Simulation summary

formula, space group, case, theory, remark, result
Sc6NiGa5, Cmmm, "(010) surface, 13.9 Å film", BEEF-vdW, -, density of states within about 0.2 eV of the Fermi level 0.687 states/eV per atom
Nb3WMo4, P4/mmm, "substitutional bismuth impurity at the tungsten site (BiW), on 1 of 4 sublattice sites", PET-OMAD-S (machine-learned potential), -, substitution energy 2.48 eV
ilmenite-type ZnSiO3, R-3, "Na substituting for Zn, 1 in 8", GGA-PBEsol, -, substitution energy 1.50 eV
Ca2PbBr6, P-31m, "(10-11) surface, 9.0 Å film", PBEsol+D3(BJ), -, ionization potential 6.94 eV
LiNbO3-type ZnGeO3, R3c, "Se substituting for Ge, 1 in 8", MACE-MPA-0+D3(BJ) (machine-learned potential), -, substitution energy 3.91 eV
YScAgCu (110) surface, F-43m, 9.7 Å thick film, HSE12, doubtful: it includes the strain energy of another functional's geometry, surface energy 1.13 J/m²
La2Ir3AgSb4, C222, "substitutional tin impurity at the antimony site (SnSb) (site 3 of 3), on 1 of 12 sublattice sites", r2SCAN meta-GGA, -, lattice constant a 6.575 Å; lattice constant b 6.579 Å; lattice constant c 10.44 Å; mean distance from the doped site to its 5 nearest neighbours 2.701 Å; change in volume per atom 0.066 %
GeSi2, P-3m1, -, r2SCAN meta-GGA, -, calculated widest gap near the Fermi level 0.370 eV; calculated gap between filled and empty levels 0.370 eV
InAl2As3 (110) surface, Cmc21, 12.3 Å thick film, WC, -, electron affinity 3.74 eV
In7SnAs5Sb, P1, dopants close together, SevenNet-0 (machine-learned potential), -, interaction energy of the pair (negative for attraction) -0.018 eV
Sc4ZnC2Bi, P-6m2, "substitutional tungsten impurity at the scandium site (WSc) (site 2 of 2), on 1 of 16 sublattice sites", WC, -, density of states within about 0.4 eV of the Fermi level 0.585 states/eV per atom
NaLiY2F8, Cmcm, "neutral Li interstitial, 24-atom cell", HSE06 hybrid DFT, -, largest shift of a host atom 0.944 Å